Computed values

r2SCAN+rVV10 gives the band of the antisymmetric C-H stretch of CH3 bonded to N (the higher in wavenumber of 2 such; 2 modes per cell) at the reacting site before the step O-H* + (O)2Hf(C5H5)(NMe2)* → (O)3Hf(C5H5)* + HNMe2 (earlier: HfCp(NMe2)3 binds at O-H and loses NMe2 as HNMe2, then the grafted group loses NMe2 as HNMe2 to another O-H) on a-SiO2 (4.1 OH/nm²) (1.5 nm² per periodic cell) (remark: one small patch, and a learned potential made the glass) an average bond length for the stretching mode of 1.095 Å and a bond-parallel Cartesian force constant k∥ between the two bonded atoms of 29.2 eV/Å². r2SCAN+rVV10 predicts that the band of the N-H stretch of weakly hydrogen-bonded NH bonded to Hf and Si (one mode per cell) at the reacting site after the step N-Hf(NH2)(NEtMe)2* + NH3 → N-Hf(NH2)2(NEtMe)* + HNEtMe (earlier: Hf(NEtMe)4 binds at N-H and loses NEtMe as HNEtMe, then NH3 replaces the grafted group's NEtMe with NH2, releasing HNEtMe) on β-Si3N4(0001) surface terminated with 6.0 NH2 and 6.0 NH per nm² (1.5 nm² per periodic cell) (remark: the product may have lower forms) has an average bond length for the stretching mode of 1.014 Å, a bond-parallel Cartesian force constant k∥ between the two bonded atoms of 41.4 eV/Å² and a HB length (H...N) of 2.49 Å. rev-vdW-DF2 gives the band of the O-H stretch of hydrogen-bonded OH bonded to two Al (one mode per cell) at the reacting site after the step O-SiMe3* + Al2Me6 → O-Al2Me5* + SiMe4 (earlier: SiMe3(NMe2) binds at O-H and loses NMe2 as HNMe2) on hydroxylated α-Al2O3(0001) (15.3 bridging OH/nm²) (1.4 nm² per periodic cell) (remark: the product may have lower forms) an average bond length for the stretching mode of 0.979 Å. DFT-PBEsol predicts that the band of the Ga-O stretch of O bonded to Ga, In and Sn (mixed with the Sn-O stretch of O bonded to Ga, In and Sn; one mode per cell) at the reacting site before the step O-SnMe3* + H2O → O-SnMe2(OH)* + CH4 (earlier: SnMe4 binds at O-H and loses Me as CH4) on a-InGaZnO4 (6.9 OH/nm²) (1.2 nm² per periodic cell) (remark: one small patch, and a learned potential made the glass) has an average bond length for the stretching mode of 1.856 Å.